First-principles data

1. bare cubic TaN(100), distorted, Hf atom (bonded to 4 N, and to N of the surface) of intact adsorbed Hf(NEtMe)4, coverage 0.65 per nm²: RPBE ΔSCF on r2SCAN+rVV10 geometries (remark: its lab check passed, but had no case like this; the thin slab distorts; the surface is metastable, as it has a lower form; the slab is probably too thin, so it may be 0.4 eV off; its calibration, in a metal, may not carry over; less sure for a transition metal in a compound) EB(Hf 4f7/2) (EF = 0, calibrated to one experimental line) 15.74 eV